Calculated properties

We ran r2SCAN+rVV10 on amorphous silicon (2.378 g/cc) (remark: a learned potential made the glass; this method failed its lab check; its conductivities tend to be low) and found that its AF thermal conductivity at room temperature is 0.924 W/(m K) and its thermal diffusivity coefficient at room temperature is 0.543 mm²/s. When amorphous Ti76Zn17Ta7 oxide is calculated with r2SCAN+rVV10 (remark: a learned potential made the glass; this method failed its lab check; its conductivities tend to be low), the AF thermal conductivity at room temperature is 1.11 W/(m K) and the thermal diffusivity coefficient at room temperature is 0.412 mm²/s. When a-Se-S-As (30 at.% S and 27 at.% As, balance Se) is calculated with r2SCAN+rVV10 (remark: a learned potential made the glass; this method failed its lab check; its conductivities tend to be low), the AF thermal conductivity at room temperature is 0.145 W/(m K) and the thermal diffusivity coefficient at room temperature is 0.106 mm²/s. We ran r2SCAN+rVV10 on a-Se-Ge-As (45 at.% Ge and 6 at.% As, balance Se) (remark: a learned potential made the glass; this method failed its lab check; its conductivities tend to be low) and found that its AF thermal conductivity at room temperature is 0.191 W/(m K) and its thermal diffusivity coefficient at room temperature is 0.131 mm²/s.